Relaxed structures from a DFT study of Fe on Si's site at the C core of the basal 90° Shockley partial in SiC (P63mc)

They can include metastable forms and reference structures, such as a clean host or a free molecule. Learned potentials proposed many of the starting structures, and made any amorphous part.

The defect in the dipole's cell (C448FeSi447, net moment 4 μB), relaxed in r2SCAN:
896
Lattice="19.5527 -20.1928 -1.5565 17.7566 20.1928 1.5522 0 0 12.3107" pbc="T T T"
C 8.895 -5.505 -0.064
C 17.579 -17.965 -0.013
Si 19.369 -17.341 -0.008
C 19.454 -15.448 -0.01
Si 15.938 -14.796 -0.011
Si 21.242 -14.821 -0.01
C 15.97 -12.906 -0.011
C 21.283 -12.919 -0.012
Si 14.205 -12.278 -0.012
Si 19.511 -12.287 -0.011
Si 24.851 -12.304 -0.018
C 14.205 -10.405 -0.013
C 19.521 -10.395 -0.011
C 24.864 -10.393 -0.013
Si 12.43 -9.795 -0.015
Si 17.743 -9.766 -0.011
Si 23.083 -9.752 -0.012
Si 28.433 -9.758 -0.015
C 12.414 -7.922 -0.021
C 17.722 -7.874 -0.011
C 23.076 -7.842 -0.009
C 28.443 -7.828 -0.008
Si 8.885 -7.355 -0.035
Si 14.174 -7.29 -0.014
Si 19.49 -7.241 -0.01
Si 24.858 -7.195 -0.008
Si 30.236 -7.204 -0.017
C 14.135 -5.416 -0.012
C 19.437 -5.351 -0.009
C 24.83 -5.283 -0.003
C 30.263 -5.287 -0.021
Si 10.652 -4.896 -0.026
Si 5.418 -4.808 -0.021
Si 15.877 -4.752 -0.008
Si 21.202 -4.705 -0.009
Si 32.084 -4.689 -0.011
Si 26.62 -4.616 0.031
C 10.673 -3.069 -0.024
C 5.507 -2.917 -0.016
C 15.776 -2.861 -0.002
C 21.086 -2.81 -0.012
C 32.166 -2.783 -0.016
Si 13.99 -2.261 0.001
Si 3.802 -2.235 0.012
Si 19.265 -2.198 -0.006
Si 24.641 -2.114 0.012
Si 30.377 -2.107 -0.029
C 13.767 -0.374 0.028
C 19.052 -0.313 -0.004
C 36.016 -0.303 -0.005
C 26.564 -2.682 0.091
C 4.071 -0.341 0.073
Si 11.948 0.204 0.059
Si 5.946 0.259 0.111
Si 27.168 0.537 0.371
Fe 9.307 0.189 1.13
C 8.105 -3.012 1.364
Si 25.077 0.535 1.404
C 8.889 2.167 1.45
C 20.231 -17.978 1.534
Si 22.038 -17.358 1.538
C 22.118 -15.462 1.531
C 16.806 -15.433 1.527
Si 18.583 -14.808 1.528
Si 23.917 -14.844 1.525
C 13.325 -12.885 1.528
C 18.623 -12.912 1.527
C 23.952 -12.933 1.523
Si 16.856 -12.283 1.527
Si 22.177 -12.292 1.527
C 11.549 -10.413 1.526
C 16.86 -10.4 1.526
C 22.19 -10.391 1.527
C 27.539 -10.403 1.524
Si 9.773 -9.81 1.523
Si 15.085 -9.78 1.526
Si 20.408 -9.761 1.528
Si 25.76 -9.75 1.526
C 9.766 -7.946 1.511
C 15.065 -7.898 1.525
C 20.392 -7.861 1.529
C 25.762 -7.828 1.53
Si 11.532 -7.332 1.524
Si 16.825 -7.259 1.528
Si 22.167 -7.223 1.529
Si 27.55 -7.185 1.535
C 11.514 -5.472 1.526
C 6.268 -5.448 1.515
C 16.774 -5.374 1.53
C 22.119 -5.329 1.531
C 27.558 -5.265 1.547
Si 8.044 -4.87 1.456
Si 13.25 -4.802 1.527
Si 18.528 -4.727 1.531
Si 23.892 -4.674 1.533
Si 29.386 -4.654 1.533
C 2.898 -2.867 1.541
C 13.181 -2.92 1.539
C 18.412 -2.834 1.533
C 23.775 -2.78 1.535
C 29.456 -2.758 1.533
Si 6.407 -2.351 1.521
Si 11.41 -2.352 1.522
Si 16.609 -2.219 1.54
Si 21.938 -2.174 1.532
Si 33.121 -2.173 1.527
C 21.69 -0.292 1.529
C 33.363 -0.281 1.501
Si 19.89 0.328 1.539
Si 35.164 0.337 1.524
Si 29.927 0.394 1.524
C 14.372 2.172 1.548
C 19.721 2.22 1.541
Si 10.71 2.735 1.522
Si 5.175 2.806 1.548
Si 16.144 2.818 1.544
Si 21.465 2.865 1.539
Si 31.857 2.893 1.544
C 5.245 4.705 1.538
C 10.674 4.654 1.533
C 16.061 4.709 1.542
C 21.393 4.75 1.545
C 31.92 4.779 1.543
Si 7.052 5.319 1.512
Si 12.457 5.308 1.54
Si 17.832 5.353 1.542
Si 28.424 5.457 1.548
C 7.074 7.239 1.528
C 12.439 7.223 1.541
C 17.795 7.249 1.543
C 23.116 7.283 1.547
C 28.425 7.321 1.542
Si 10.652 7.855 1.538
Si 16.009 7.867 1.543
Si 21.34 7.888 1.544
Si 26.649 7.914 1.548
C 10.657 9.774 1.542
C 16.006 9.763 1.544
C 21.329 9.766 1.543
C 26.643 9.775 1.538
Si 14.229 10.401 1.544
Si 19.558 10.397 1.543
Si 24.868 10.383 1.54
C 14.253 12.309 1.547
C 19.575 12.289 1.544
C 24.868 12.251 1.534
Si 16.042 12.93 1.547
Si 21.351 12.901 1.542
C 16.1 14.824 1.549
C 21.397 14.785 1.543
Si 17.896 15.451 1.55
Si 27.662 -2.092 1.607
C 11.138 -0.506 1.582
C 1.353 -0.315 1.551
C 16.385 -0.334 1.556
Si 3.161 0.308 1.567
Si 14.558 0.279 1.578
C 3.351 2.199 1.552
C 30.082 2.288 1.558
C 24.909 2.387 1.551
Si 26.66 2.991 1.602
C 26.663 4.846 1.573
Si 23.144 5.404 1.551
C 18.011 17.348 1.556
Si 16.261 17.995 1.552
C 28.156 -0.239 1.737
C 6.824 -0.507 1.766
C 8.269 -0.523 2.577
Si 8.839 -2.359 2.918
Si 8.884 -7.343 3.045
C 8.883 -5.482 3.021
Si 24.682 -2.118 3.044
C 24.408 -0.236 3.001
C 30.821 -0.249 3.015
Si 22.551 0.36 3.048
Si 7.922 2.754 2.985
C 7.941 4.669 3.043
C 17.575 -17.964 3.066
Si 19.366 -17.34 3.07
C 19.451 -15.447 3.068
Si 15.949 -14.783 3.067
Si 21.239 -14.82 3.068
C 15.977 -12.899 3.067
C 21.281 -12.918 3.066
Si 14.208 -12.28 3.068
Si 19.51 -12.287 3.067
Si 24.852 -12.304 3.061
C 14.207 -10.408 3.066
C 19.52 -10.395 3.067
C 24.865 -10.393 3.065
Si 12.432 -9.799 3.064
Si 17.742 -9.768 3.067
Si 23.083 -9.752 3.066
Si 28.433 -9.756 3.065
C 12.42 -7.932 3.059
C 17.721 -7.876 3.067
C 23.076 -7.842 3.068
C 28.443 -7.827 3.074
Si 14.176 -7.29 3.063
Si 19.489 -7.241 3.068
Si 24.859 -7.196 3.068
Si 30.236 -7.204 3.076
C 14.137 -5.415 3.065
C 19.435 -5.352 3.07
C 24.832 -5.287 3.069
C 30.265 -5.287 3.084
Si 5.419 -4.81 3.062
Si 10.626 -4.846 3.052
Si 15.876 -4.75 3.069
Si 21.2 -4.707 3.069
Si 32.091 -4.696 3.074
Si 26.623 -4.619 3.076
C 10.59 -2.959 3.061
C 5.515 -2.926 3.066
C 15.772 -2.857 3.076
C 21.079 -2.815 3.07
C 32.186 -2.801 3.079
C 26.572 -2.686 3.078
Si 13.979 -2.255 3.081
Si 3.799 -2.242 3.077
Si 19.262 -2.199 3.073
Si 30.415 -2.111 3.07
C 13.683 -0.373 3.13
C 3.996 -0.343 3.103
C 19.042 -0.315 3.071
C 36.006 -0.301 3.075
Si 0.508 0.323 3.092
Si 17.241 0.309 3.082
Si 32.565 0.36 3.052
C 6.061 2.148 3.075
C 11.641 2.103 3.082
C 17.064 2.203 3.08
C 22.351 2.247 3.08
C 32.71 2.254 3.077
C 27.525 2.376 3.148
Si 13.437 2.772 3.086
Si 18.82 2.842 3.077
Si 24.068 2.93 3.101
Si 34.485 2.87 3.077
Si 29.276 2.998 3.093
C 13.367 4.674 3.08
C 18.736 4.73 3.08
C 24.028 4.801 3.1
C 29.299 4.85 3.083
Si 9.751 5.284 3.068
Si 15.149 5.33 3.081
Si 20.496 5.373 3.082
Si 25.78 5.444 3.107
Si 31.069 5.434 3.082
C 9.755 7.213 3.076
C 15.118 7.236 3.082
C 20.46 7.263 3.082
C 25.768 7.31 3.091
Si 7.975 7.869 3.072
Si 13.329 7.858 3.081
Si 18.68 7.878 3.081
Si 23.992 7.904 3.085
Si 29.309 7.916 3.082
C 13.331 9.766 3.083
C 18.672 9.766 3.082
C 23.983 9.77 3.079
Si 11.553 10.42 3.082
Si 16.898 10.399 3.082
Si 22.212 10.392 3.081
C 11.57 12.345 3.085
C 16.921 12.298 3.084
C 22.221 12.274 3.08
Si 18.703 12.919 3.084
Si 23.995 12.872 3.073
Si 13.368 12.952 3.084
C 18.759 14.81 3.087
C 13.415 14.852 3.085
Si 20.545 15.431 3.084
Si 15.225 15.468 3.087
C 15.333 17.366 3.089
Si 18.919 17.981 3.095
Si 11.78 0.198 3.173
Si 5.789 0.264 3.151
Si 27.875 0.564 3.443
Si 8.336 0.24 4.345
C 8.067 -3.005 4.5
Si 29.97 0.539 4.472
C 8.782 2.099 4.516
C 20.23 -17.977 4.608
Si 22.034 -17.356 4.613
C 22.116 -15.461 4.605
C 16.803 -15.435 4.606
Si 18.582 -14.809 4.608
Si 23.915 -14.843 4.6
C 13.322 -12.892 4.607
C 18.622 -12.913 4.606
C 23.951 -12.932 4.599
Si 16.856 -12.282 4.607
Si 22.176 -12.292 4.604
C 11.55 -10.413 4.603
C 16.86 -10.399 4.606
C 22.19 -10.391 4.605
C 27.539 -10.404 4.601
Si 9.773 -9.811 4.598
Si 15.085 -9.778 4.605
Si 20.409 -9.76 4.606
Si 25.76 -9.749 4.604
C 9.767 -7.947 4.584
C 15.064 -7.895 4.604
C 20.393 -7.859 4.606
C 25.761 -7.826 4.608
Si 11.532 -7.329 4.59
Si 16.825 -7.258 4.606
Si 22.17 -7.221 4.607
Si 27.545 -7.175 4.613
C 6.262 -5.458 4.596
C 11.513 -5.467 4.584
C 16.774 -5.373 4.608
C 22.126 -5.323 4.608
C 27.536 -5.241 4.626
Si 8.027 -4.867 4.558
Si 13.252 -4.804 4.603
Si 18.527 -4.727 4.609
Si 23.904 -4.667 4.606
Si 29.341 -4.603 4.609
C 2.901 -2.861 4.617
C 13.187 -2.924 4.613
C 18.411 -2.834 4.611
C 23.809 -2.764 4.598
C 29.339 -2.629 4.605
Si 11.421 -2.374 4.627
Si 6.386 -2.292 4.612
Si 16.611 -2.219 4.614
Si 21.949 -2.172 4.602
Si 33.132 -2.174 4.609
C 1.369 -0.315 4.638
C 16.399 -0.333 4.619
C 21.691 -0.292 4.579
C 33.364 -0.282 4.607
Si 14.585 0.283 4.632
Si 19.889 0.328 4.599
Si 35.162 0.337 4.617
Si 25.117 0.387 4.599
C 3.365 2.193 4.637
C 14.389 2.176 4.619
C 19.716 2.22 4.615
C 24.955 2.285 4.632
C 30.14 2.39 4.621
Si 10.674 2.684 4.6
Si 5.195 2.793 4.635
Si 16.154 2.822 4.618
Si 21.458 2.865 4.616
Si 31.891 2.935 4.618
C 10.649 4.62 4.611
C 5.251 4.697 4.62
C 16.066 4.712 4.619
C 21.39 4.751 4.62
C 26.66 4.833 4.649
C 31.94 4.807 4.619
Si 7.057 5.312 4.597
Si 12.447 5.294 4.616
Si 17.835 5.355 4.619
Si 23.137 5.416 4.627
Si 28.424 5.446 4.631
C 7.076 7.235 4.61
C 12.433 7.215 4.618
C 17.796 7.251 4.62
C 23.113 7.291 4.624
C 28.424 7.314 4.623
Si 10.65 7.857 4.615
Si 16.011 7.869 4.619
Si 21.337 7.891 4.621
Si 26.65 7.913 4.626
C 10.657 9.776 4.619
C 16.006 9.765 4.62
C 21.327 9.769 4.619
C 26.643 9.773 4.616
Si 14.229 10.404 4.621
Si 19.557 10.398 4.621
Si 24.868 10.384 4.617
C 14.253 12.312 4.623
C 19.575 12.289 4.622
C 24.869 12.255 4.612
Si 16.043 12.931 4.623
Si 21.351 12.901 4.62
C 16.1 14.826 4.625
C 21.397 14.785 4.62
Si 17.896 15.452 4.626
C 18.01 17.351 4.631
Si 16.258 17.995 4.629
Si 27.38 -2.063 4.674
C 6.589 -0.392 4.703
Si 3.189 0.302 4.665
Si 26.667 2.972 4.675
C 11.017 -0.543 4.832
C 26.893 -0.232 4.799
C 9.485 -0.554 5.527
Si 8.979 -2.386 5.978
C 17.579 -17.965 6.142
Si 19.369 -17.342 6.147
C 19.453 -15.449 6.146
Si 15.938 -14.796 6.144
Si 21.241 -14.821 6.145
C 15.97 -12.907 6.144
C 21.282 -12.919 6.143
Si 14.205 -12.278 6.144
Si 19.511 -12.287 6.144
Si 24.851 -12.304 6.138
C 14.205 -10.405 6.142
C 19.521 -10.395 6.144
C 24.865 -10.393 6.142
Si 12.43 -9.795 6.141
Si 17.743 -9.766 6.144
Si 23.083 -9.752 6.144
Si 28.433 -9.756 6.141
C 12.414 -7.922 6.136
C 17.722 -7.874 6.144
C 23.076 -7.842 6.146
C 28.443 -7.828 6.147
Si 8.885 -7.355 6.12
Si 14.173 -7.287 6.143
Si 19.491 -7.241 6.145
Si 24.858 -7.195 6.147
Si 30.236 -7.204 6.139
C 8.893 -5.505 6.093
C 14.134 -5.41 6.145
C 19.438 -5.351 6.146
C 30.263 -5.287 6.135
Si 10.648 -4.892 6.136
Si 5.413 -4.811 6.133
Si 15.877 -4.751 6.147
Si 21.202 -4.705 6.146
Si 32.084 -4.688 6.144
C 10.656 -3.061 6.146
C 5.495 -2.924 6.135
C 21.086 -2.81 6.143
C 32.167 -2.783 6.139
Si 19.266 -2.198 6.148
Si 30.377 -2.107 6.127
C 19.053 -0.313 6.149
C 24.231 -0.26 6.103
C 36.016 -0.303 6.149
C 30.644 -0.216 6.079
Si 22.487 0.351 6.128
Si 32.499 0.371 6.125
C 11.683 2.119 6.14
Si 7.946 2.736 6.102
C 7.952 4.656 6.132
Si 9.756 5.286 6.147
Si 7.976 7.87 6.149
C 24.83 -5.283 6.152
Si 26.62 -4.616 6.186
C 15.777 -2.86 6.154
C 26.564 -2.682 6.247
Si 13.992 -2.258 6.156
Si 3.795 -2.235 6.166
Si 24.641 -2.114 6.167
C 13.783 -0.37 6.178
C 4.053 -0.342 6.228
Si 11.989 0.226 6.217
Si 0.505 0.324 6.166
Si 17.238 0.31 6.161
C 6.093 2.149 6.189
C 17.063 2.203 6.16
C 22.342 2.246 6.151
C 32.698 2.256 6.155
C 27.513 2.354 6.227
Si 13.46 2.792 6.151
Si 18.82 2.84 6.157
Si 24.062 2.934 6.154
Si 29.267 2.946 6.176
Si 34.481 2.867 6.158
C 13.377 4.687 6.155
C 18.737 4.728 6.159
C 24.025 4.803 6.159
C 29.292 4.819 6.169
Si 15.156 5.337 6.156
Si 20.497 5.373 6.16
Si 25.78 5.442 6.181
Si 31.062 5.423 6.16
C 9.756 7.214 6.153
C 15.121 7.239 6.158
C 20.461 7.262 6.16
C 25.767 7.309 6.167
Si 13.332 7.859 6.156
Si 18.681 7.878 6.159
Si 23.992 7.903 6.163
Si 29.309 7.917 6.159
C 13.333 9.765 6.158
C 18.672 9.766 6.159
C 23.983 9.77 6.157
Si 11.555 10.416 6.159
Si 16.898 10.399 6.16
Si 22.211 10.391 6.158
C 11.576 12.334 6.163
C 16.921 12.298 6.162
C 22.219 12.272 6.158
Si 13.371 12.949 6.164
Si 18.702 12.92 6.161
Si 23.993 12.867 6.152
C 13.421 14.849 6.167
C 18.759 14.811 6.163
Si 20.545 15.433 6.162
Si 15.229 15.466 6.166
C 15.34 17.365 6.169
Si 18.921 17.982 6.173
Si 5.922 0.252 6.288
Si 27.168 0.537 6.526
Si 9.412 0.208 7.357
C 8.075 -3.026 7.521
Si 8.033 -4.876 7.613
Si 25.077 0.535 7.559
C 8.965 2.102 7.573
C 20.23 -17.979 7.689
Si 22.037 -17.359 7.693
C 22.117 -15.463 7.686
C 16.805 -15.433 7.683
Si 18.583 -14.808 7.683
Si 23.916 -14.845 7.679
C 13.325 -12.885 7.683
C 18.623 -12.912 7.683
C 23.951 -12.934 7.678
Si 16.856 -12.283 7.682
Si 22.177 -12.292 7.682
C 11.549 -10.414 7.681
C 16.86 -10.4 7.682
C 22.19 -10.392 7.683
C 27.54 -10.403 7.679
Si 9.773 -9.81 7.678
Si 15.085 -9.78 7.681
Si 20.408 -9.761 7.683
Si 25.76 -9.75 7.681
C 9.766 -7.945 7.666
C 15.066 -7.898 7.679
C 20.392 -7.861 7.684
C 25.763 -7.828 7.685
Si 11.532 -7.33 7.68
Si 16.826 -7.259 7.683
Si 22.167 -7.223 7.685
Si 27.55 -7.185 7.69
C 6.26 -5.455 7.67
C 11.513 -5.469 7.682
C 16.776 -5.374 7.685
C 22.119 -5.329 7.686
C 27.558 -5.265 7.702
Si 13.246 -4.792 7.683
Si 18.529 -4.727 7.685
Si 23.892 -4.674 7.689
Si 29.386 -4.654 7.688
C 2.894 -2.869 7.697
C 13.172 -2.901 7.694
C 18.415 -2.834 7.687
C 23.775 -2.78 7.691
C 29.456 -2.758 7.689
Si 6.376 -2.356 7.679
Si 11.401 -2.315 7.678
Si 16.614 -2.218 7.693
Si 21.938 -2.174 7.687
Si 33.121 -2.173 7.682
C 11.16 -0.425 7.738
C 1.348 -0.315 7.708
C 16.394 -0.333 7.708
C 21.689 -0.292 7.685
C 33.364 -0.281 7.656
Si 3.153 0.306 7.726
Si 14.575 0.282 7.731
Si 19.889 0.328 7.694
Si 35.165 0.336 7.679
Si 29.927 0.394 7.679
C 3.35 2.197 7.709
C 14.378 2.176 7.703
C 19.72 2.22 7.696
C 30.082 2.288 7.713
C 24.908 2.386 7.706
Si 5.178 2.803 7.704
Si 10.751 2.758 7.672
Si 16.149 2.82 7.699
Si 21.465 2.865 7.695
Si 31.857 2.893 7.699
C 5.245 4.704 7.694
C 10.685 4.662 7.687
C 16.064 4.712 7.697
C 21.392 4.75 7.7
C 26.663 4.846 7.729
C 31.92 4.778 7.698
Si 7.052 5.317 7.668
Si 12.466 5.316 7.695
Si 17.834 5.355 7.697
Si 23.144 5.404 7.706
Si 28.424 5.456 7.703
C 7.074 7.237 7.684
C 12.442 7.227 7.696
C 17.796 7.25 7.698
C 23.116 7.283 7.702
C 28.424 7.32 7.698
Si 10.653 7.856 7.694
Si 16.01 7.869 7.698
Si 21.34 7.887 7.699
Si 26.649 7.914 7.703
C 10.658 9.775 7.698
C 16.006 9.765 7.699
C 21.328 9.766 7.697
C 26.643 9.775 7.693
Si 14.229 10.402 7.699
Si 19.558 10.396 7.698
Si 24.867 10.383 7.695
C 14.253 12.309 7.702
C 19.574 12.288 7.7
C 24.867 12.251 7.69
Si 16.042 12.93 7.702
Si 21.349 12.9 7.697
C 16.1 14.825 7.704
C 21.393 14.783 7.698
Si 17.897 15.451 7.704
C 18.012 17.348 7.709
Si 16.262 17.995 7.707
Si 27.662 -2.092 7.763
Si 26.66 2.991 7.757
C 6.74 -0.518 7.906
C 28.156 -0.239 7.892
C 8.263 -0.521 8.604
Si 8.813 -2.349 9.064
Si 7.938 2.729 9.131
C 17.574 -17.964 9.222
Si 19.365 -17.34 9.225
C 19.451 -15.447 9.223
Si 15.949 -14.783 9.223
Si 21.239 -14.82 9.223
C 15.977 -12.899 9.222
C 21.281 -12.918 9.221
Si 14.208 -12.28 9.223
Si 19.51 -12.287 9.222
Si 24.853 -12.305 9.214
C 14.207 -10.408 9.221
C 19.52 -10.395 9.222
C 24.866 -10.394 9.22
Si 12.433 -9.799 9.219
Si 17.742 -9.768 9.222
Si 23.084 -9.753 9.222
Si 28.433 -9.756 9.221
C 12.421 -7.932 9.213
C 17.721 -7.876 9.222
C 23.076 -7.842 9.223
C 28.443 -7.827 9.23
Si 8.884 -7.342 9.2
Si 14.176 -7.289 9.216
Si 19.489 -7.242 9.223
Si 24.859 -7.197 9.224
Si 30.236 -7.204 9.231
C 8.881 -5.483 9.175
C 14.139 -5.413 9.215
C 19.436 -5.352 9.225
C 24.832 -5.287 9.224
C 30.265 -5.287 9.24
Si 5.414 -4.816 9.22
Si 10.621 -4.837 9.201
Si 15.878 -4.75 9.223
Si 21.2 -4.707 9.225
Si 32.091 -4.696 9.23
Si 26.623 -4.619 9.231
C 5.502 -2.938 9.229
C 10.578 -2.944 9.204
C 15.777 -2.857 9.229
C 21.08 -2.815 9.225
C 32.186 -2.802 9.234
C 26.572 -2.686 9.234
Si 13.99 -2.252 9.234
Si 3.791 -2.246 9.237
Si 19.263 -2.199 9.228
Si 24.682 -2.118 9.199
Si 30.415 -2.111 9.225
C 19.042 -0.316 9.227
C 36.005 -0.302 9.231
C 24.408 -0.236 9.156
C 30.821 -0.249 9.17
Si 17.242 0.31 9.24
Si 22.551 0.36 9.204
Si 32.565 0.36 9.207
C 6.066 2.135 9.225
C 11.659 2.114 9.241
C 17.064 2.203 9.237
C 22.351 2.247 9.236
C 32.71 2.254 9.232
Si 13.448 2.78 9.244
Si 18.819 2.842 9.234
Si 34.485 2.87 9.232
Si 29.276 2.998 9.248
C 7.949 4.65 9.183
C 13.373 4.68 9.236
C 18.736 4.73 9.236
C 29.299 4.85 9.238
Si 9.755 5.282 9.222
Si 15.153 5.334 9.237
Si 20.496 5.373 9.238
Si 31.069 5.434 9.237
C 9.756 7.211 9.231
C 15.119 7.238 9.237
C 20.461 7.262 9.238
C 25.768 7.31 9.246
Si 7.976 7.869 9.226
Si 13.331 7.86 9.237
Si 18.681 7.878 9.237
Si 23.992 7.903 9.241
Si 29.309 7.916 9.237
C 13.331 9.767 9.239
C 18.672 9.765 9.237
C 23.983 9.77 9.235
Si 11.553 10.421 9.237
Si 16.898 10.399 9.238
Si 22.211 10.391 9.236
C 11.57 12.345 9.241
C 16.92 12.297 9.24
C 22.218 12.271 9.235
Si 18.701 12.918 9.239
Si 23.992 12.869 9.228
Si 13.368 12.952 9.24
C 18.757 14.809 9.242
C 13.415 14.852 9.241
Si 20.543 15.429 9.24
Si 15.226 15.467 9.242
C 15.333 17.366 9.244
C 13.712 -0.37 9.284
C 3.978 -0.347 9.268
Si 5.771 0.243 9.302
Si 11.845 0.21 9.323
Si 0.507 0.322 9.25
C 27.525 2.376 9.304
Si 24.068 2.929 9.256
C 24.027 4.801 9.256
Si 25.78 5.444 9.262
Si 18.916 17.98 9.25
Si 27.875 0.564 9.599
Si 8.353 0.221 10.416
Si 29.97 0.539 10.628
C 9.767 -7.947 10.739
Si 11.532 -7.329 10.742
C 11.514 -5.466 10.732
Si 8.026 -4.869 10.711
C 8.064 -3.009 10.652
C 21.69 -0.292 10.735
C 8.786 2.092 10.664
Si 7.058 5.306 10.743
C 20.23 -17.977 10.763
Si 22.035 -17.355 10.767
C 22.117 -15.461 10.76
C 16.804 -15.435 10.762
Si 18.582 -14.809 10.763
Si 23.916 -14.844 10.754
C 13.322 -12.892 10.762
C 18.622 -12.913 10.762
C 23.952 -12.933 10.753
Si 16.856 -12.282 10.762
Si 22.177 -12.292 10.758
C 11.55 -10.413 10.758
C 16.86 -10.399 10.762
C 22.19 -10.392 10.76
C 27.538 -10.405 10.756
Si 9.773 -9.811 10.753
Si 15.085 -9.778 10.759
Si 20.409 -9.76 10.761
Si 25.76 -9.75 10.759
C 15.064 -7.896 10.757
C 20.393 -7.859 10.762
C 25.761 -7.826 10.763
Si 16.825 -7.258 10.761
Si 22.17 -7.221 10.762
Si 27.545 -7.176 10.769
C 6.261 -5.461 10.752
C 16.774 -5.374 10.763
C 22.126 -5.323 10.763
C 27.536 -5.241 10.781
Si 13.257 -4.808 10.755
Si 18.527 -4.727 10.764
Si 23.904 -4.667 10.762
Si 29.341 -4.603 10.765
C 2.9 -2.863 10.779
C 13.199 -2.932 10.76
C 18.412 -2.834 10.767
C 23.809 -2.764 10.754
C 29.339 -2.629 10.761
Si 11.439 -2.382 10.763
Si 6.388 -2.297 10.763
Si 16.612 -2.219 10.771
Si 21.949 -2.172 10.758
Si 33.131 -2.174 10.765
Si 27.38 -2.063 10.829
C 6.614 -0.401 10.843
C 1.366 -0.316 10.798
C 16.4 -0.334 10.779
C 33.364 -0.282 10.762
Si 3.185 0.302 10.823
Si 14.587 0.282 10.796
Si 19.888 0.327 10.756
Si 35.162 0.337 10.773
Si 25.117 0.387 10.755
C 3.364 2.192 10.79
C 14.387 2.175 10.78
C 19.716 2.22 10.771
C 24.955 2.285 10.787
C 30.14 2.39 10.777
Si 10.673 2.68 10.755
Si 5.196 2.788 10.783
Si 16.153 2.821 10.777
Si 21.458 2.865 10.772
Si 31.891 2.935 10.773
Si 26.667 2.972 10.831
C 10.649 4.618 10.766
C 5.252 4.693 10.772
C 16.066 4.711 10.775
C 21.39 4.751 10.776
C 26.66 4.833 10.804
C 31.94 4.807 10.774
Si 12.446 5.293 10.772
Si 17.835 5.355 10.775
Si 23.137 5.416 10.782
Si 28.424 5.446 10.786
C 7.076 7.231 10.759
C 12.433 7.214 10.773
C 17.796 7.251 10.776
C 23.112 7.291 10.779
C 28.424 7.314 10.778
Si 10.65 7.856 10.771
Si 16.011 7.868 10.776
Si 21.337 7.89 10.777
Si 26.65 7.913 10.782
C 10.657 9.775 10.774
C 16.006 9.764 10.777
C 21.327 9.768 10.775
C 26.643 9.773 10.771
Si 14.229 10.404 10.777
Si 19.557 10.397 10.776
Si 24.868 10.384 10.772
C 14.253 12.312 10.779
C 19.573 12.287 10.777
C 24.868 12.255 10.767
Si 16.042 12.93 10.779
Si 21.348 12.899 10.775
C 16.099 14.825 10.781
C 21.393 14.781 10.777
Si 17.896 15.452 10.782
C 18.01 17.35 10.789
Si 16.258 17.995 10.786
C 11.067 -0.554 10.93
C 26.893 -0.232 10.954
C 9.563 -0.586 11.514
Si 9.009 -2.373 12.109
C 30.644 -0.216 12.235
C 24.232 -0.26 12.259
Si 0.503 0.324 12.324
Si 17.236 0.309 12.32
Si 22.487 0.351 12.284
Si 32.498 0.371 12.28
C 6.087 2.148 12.341
C 11.661 2.104 12.304
C 17.062 2.202 12.317
C 22.342 2.246 12.307
C 32.698 2.256 12.311
Si 7.935 2.737 12.257
Si 13.445 2.782 12.311
Si 18.819 2.84 12.314
Si 24.063 2.934 12.31
Si 29.267 2.946 12.331
Si 34.481 2.867 12.314
C 7.946 4.663 12.277
C 13.371 4.68 12.312
C 18.736 4.728 12.315
C 24.025 4.803 12.314
C 29.292 4.819 12.324
Si 9.752 5.283 12.301
Si 15.151 5.333 12.312
Si 20.497 5.372 12.316
Si 25.78 5.442 12.336
Si 31.062 5.423 12.315
C 9.756 7.213 12.308
C 15.119 7.236 12.313
C 20.461 7.262 12.316
C 25.768 7.309 12.322
Si 7.976 7.868 12.302
Si 13.33 7.857 12.312
Si 18.68 7.877 12.315
Si 23.992 7.903 12.318
Si 29.309 7.917 12.315
C 13.333 9.764 12.314
C 18.672 9.765 12.316
C 23.983 9.77 12.312
Si 11.555 10.415 12.314
Si 16.898 10.398 12.316
Si 22.211 10.39 12.314
C 11.576 12.333 12.318
C 16.92 12.298 12.318
C 22.219 12.271 12.313
Si 13.371 12.949 12.32
Si 18.702 12.919 12.317
Si 23.993 12.866 12.308
C 13.421 14.848 12.323
C 18.758 14.81 12.32
Si 20.545 15.432 12.319
Si 15.228 15.466 12.321
C 15.339 17.365 12.325
Si 18.92 17.981 12.331
C 27.513 2.354 12.382
